DFT results

At the r²SCAN level, Ag8Cu (No. 139) shows a ⟨ε_2^inter⟩ (800–2500 nm) of 2.6.
At the r²SCAN level, AgPdO(AsO4) (C2/c) shows an absorptive part of the interband relative permittivity at 0.5 eV of 21, an absorptive part of the interband relative permittivity at 0.75 eV of 17, an absorptive part of the interband relative permittivity at 1 eV of 8.3, an absorptive part of the interband relative permittivity at 1.25 eV of 2.9, an absorptive part of the interband relative permittivity at 1.5 eV of 8.2 and an absorptive part of the interband relative permittivity at 2 eV of 6.1.
According to r2SCAN+rVV10 shifted to the HSE06 gap, Tl2Pb2US6 (C2/m) has a calculated absorption onset energy minus bandgap of 0.44 eV, an absorption threshold for vertical transitions at α = 10 μm⁻¹ of 2.76 eV, a direct optical absorption coefficient α at λ = 589 nm of 0.00 per μm and an ideal solar cell efficiency for a 0.5 μm thick absorber with direct absorption only of 11.1 %.
According to r²SCAN, IrZn4 (No. 15) has an E_f of -0.2 eV atom⁻¹.
According to HSE, BrGd3O4 (No. 63) has a calculated minimum direct band gap of 5.50 eV.
At the r²SCAN level, CaGa3Pt (No. 107) shows an average QTAIM atomic volume of Ca of 14.1 Å3, an average QTAIM atomic volume of Pt of 27.3 Å3 and an average QTAIM atomic volume of Ga of 18.4 Å3.
At the r2SCAN+rVV10 level, Ag2KPSe4 (No. 121) shows a P–Se nearest-neighbor distance of 2.22 angstrom, an Ag–Se nearest-neighbor distance of 2.68 angstrom and a K–Se nearest-neighbor distance of 3.31 angstrom.
At the r2SCAN+U level, Co3Cr3Sb2O16 (P1) shows an E_f of -1.5 eV atom⁻¹.
At the r2SCAN shifted to the HSE06 gap level, Mg4O9Sb2 (No. 2) shows a n(589 nm) at 30° from the b axis of 1.81, a 589 nm index of refraction with vibration direction approximately normal to (100) of 1.84 and a principal index of refraction at λ = 589 nm with vibration direction 21° from c of 1.85.
According to HSE, Ce2N3Re (No. 71) has a calculated band-gap energy of 0.0 eV.
At the r²SCAN level, Ni2FeTe2 (P21/m) shows a Ni–Te nearest-neighbor distance of 2.51 angstrom, a shortest Fe–Fe distance of 2.57 angstrom and a Ni–Fe nearest-neighbor distance of 2.58 angstrom.
At the r²SCAN level, NaNb13O33 (C2/m) shows an average QTAIM atomic volume of Na of 10.7 Å3, an average QTAIM atomic volume of Nb of 9.4 Å3 and an average QTAIM atomic volume of O of 15.5 Å3.
At the r2SCAN+rVV10 level, C13H13N3O3 (No. 2) shows a mean atoms-in-molecules (AIM) charge on C of 0.27 e, a mean atoms-in-molecules (AIM) charge on H of 0.07 e, a mean atoms-in-molecules (AIM) charge on O of -0.74 e and a mean atoms-in-molecules (AIM) charge on N of -0.76 e.
According to r²SCAN, CaGaMgPt (No. 12) has a calculated band-gap energy of 0.0 eV.
According to r²SCAN, AmBa2O6Te (No. 148) has an E_f of -2.5 eV atom⁻¹.
According to r2SCAN+rVV10, In3K3S8Sn (No. 166) has a size of the In NMR quadrupolar coupling C_Q of 35.9 MHz, a highest NQR transition frequency for In of 5.87 MHz, an electric field gradient V_zz at Sn of 1.46 ×10²¹ V/m² and an EFG asymmetry parameter η at the Sn site of 0.00.
At the r²SCAN level, Li7MnN4 (P42/nmc) shows an E_f of -0.7 eV atom⁻¹.
According to r²SCAN, CrCuInS4 (No. 74) has an electric field gradient V_zz at Cu of -2.72 ×10²¹ V/m², an EFG asymmetry parameter η at the Cu site of 0.33, a size of the Cu NMR quadrupolar coupling C_Q of 14.5 MHz, a highest NQR transition frequency for Cu of 7.37 MHz, an electric field gradient V_zz at In of 1.61 ×10²¹ V/m² and an EFG asymmetry parameter η at the In site of 0.55.
At the r²SCAN level, Al2Ga4Sc3 (No. 12) shows a bulk modulus of 90 GPa.
According to r²SCAN, Ca5PdZn4 (P4/mmm) has a wavelength of the reflectance dip of 480 nm and a reflectance R(λ_dip) of 47 %.
According to r2SCAN+rVV10, F4H4NSc (No. 62) has an E above hull of 0.0 meV atom⁻¹, a cohesive energy of the solid of 4.50 eV atom⁻¹ and a ρ of 2.23 g/cm³.
At the r²SCAN level, GeIn2La5 (No. 55) shows a calculated band-gap energy of 0.0 eV.
At the HSE level, CaF6MnSr (No. 149) shows a calculated band-gap energy of 5.4 eV.
At the r²SCAN level, Ca2Cu2HfS5 (C2/m) shows a single-crystal elastic constant C44 of 27.5 GPa, a single-crystal elastic constant C55 of 26.6 GPa, a single-crystal elastic constant C66 of 43.9 GPa, a single-crystal elastic constant C15 of -0.1 GPa, a single-crystal elastic constant C25 of 0.8 GPa and a single-crystal elastic constant C35 of -12.6 GPa.